Simulation summary

- BeCdHg3S5 [R3m]: LDA enthalpy of formation -0.43 eV per atom
- Sc₂Rh₄Cu₂B [I4/mmm, tetragonal]: MS1 (remark: doubtful: it includes the strain energy of another functional's geometry) enthalpy of formation -0.70 eV per atom
- BaCaNi [P2₁/m, monoclinic]: SevenNet-0 (machine-learned potential) (remark: doubtful: it relaxed to a cell whose proportions differ from the given one's by over 8%) enthalpy of formation -0.13 eV per atom
- LaAlGa₂ [P-3m1, trigonal]: LDA enthalpy of formation -0.47 eV per atom
- CaCo₂Ge₂ [I4/mmm, tetragonal]: SevenNet-l3i5 (machine-learned potential) enthalpy of formation -0.49 eV per atom
- Cs₂Se₂O₅ [P1, triclinic]: PBEsol enthalpy of formation -1.32 eV per atom
- Cu4SnPbSe6 [Cm]: PBEsol enthalpy of formation -0.22 eV per atom
- Li₃Lu₂ScPt₃Ge₃ [Imm2, orthorhombic]: PBEsol enthalpy of formation -0.88 eV per atom